First-principles data

Calculations on RbTl3Si2Se6 in P1 with r2SCAN meta-GGA yield a density of 5.468 g/cm³, a mean distance to the nearest neighbour of 2.571 Å, a lattice constant a of 7.038 Å, a lattice constant b of 7.182 Å, a lattice constant c of 8.841 Å and a mean distance from Tl to its 8 nearest neighbours of 3.532 Å.
Calculations on VZn3 in P63/mmc with r2SCAN meta-GGA yield a density of 7.449 g/cm³, a mean distance to the nearest neighbour of 2.672 Å, a lattice constant a of 5.409 Å, a lattice constant c of 4.348 Å and a mean distance from the V site to its 12 nearest neighbours of 2.688 Å.
Calculations on A15 Mo with r2SCAN meta-GGA yield a density of 9.992 g/cm³, a mean distance to the nearest neighbour of 2.591 Å, a lattice constant a of 5.034 Å and a mean distance from the Mo site to its first shell of neighbours of 2.900 Å. As measured, Mo (bc cubic, Im-3m) has a density of 10.2 g/cm³ (293 K).
Calculations on Pd2CuGa in P4/mmm with r2SCAN meta-GGA yield a density of 10.45 g/cm³, a mean distance to the nearest neighbour of 2.641 Å, a lattice constant a of 3.981 Å, a lattice constant c of 3.470 Å and a mean distance from the Pd site to its 12 nearest neighbours of 2.699 Å.